- Si(111) terminated with 1 ML H (one per top Si atom) and loaded with 5.2 HCl/nm², 1.15 nm² slab cell: HSE06//r2SCAN+rVV10 (remark: a rebuilt layer, which a real surface needn't reach; r2SCAN+rVV10 missed its lab check on level shifts) slab VBM vs. vacuum -5.90 eV, LUMO energy of the slab with respect to the vacuum level -4.03 eV